Calculated properties

At the optB88-vdW//r2SCAN+rVV10 level, the reaction O-H* + Ru(dmpd)2 → O-Ru(dmpd)* + Hdmpd (Ru(dmpd)2 = bis(2,4-dimethylpentadienyl)ruthenium) at a full inhibitor layer of bis(dimethylamino)dimethylsilane (bound by SiMe2(NMe2)2 + H* → SiC4H12N* + C2H7N; 2.1 per nm²) on non-crystalline SiO2 with 4.1 surface OH groups per square nanometer (in-plane cell area 1.45 nm²) (remark: not checked against measurements; one patch of a glass that a learned potential made; the separated products may be too high; the slab has a lower form) shows a reaction energy (from the separated reactants to the separated products) of 1.37 eV.
At the CCSD(T)//ωB97X-D3(BJ) level, the gas-phase dissociative ionization e⁻ + HfF2(OH)2 → HfF2(OH)⁺ + OH + 2 e⁻ (remark: not checked against measurements) shows a thermochemical threshold energy at 0 K of 13.22 eV.
At the r2SCAN + a Boltzmann size-effect model level, B2 MgAu (grain-boundary-free, perfectly rough surfaces (p = 0), orientationally averaged) (remark: not checked against measurements; its bulk resistivity comes from a calculation that missed its lab check) shows a thin-film resistivity at 295 K (5 nm thick) of 14.0 μΩ cm, a thin-film resistivity at 295 K (10 nm thick) of 10.1 μΩ cm, a thin-film resistivity at 295 K (20 nm thick) of 7.87 μΩ cm and a thin-film resistivity at 295 K (50 nm thick) of 6.53 μΩ cm.
At the hybrid DFT (HSE06) level, a v_Si center in zinc-blende Si0.5Ge0.5 (ordered alloy, q = -2, S = 1, ~C_3v) (remark: the ground state is unsure) shows a net spin on all the Ge atoms of 1.30 electrons and a net spin on all the Si atoms of 0.70 electrons.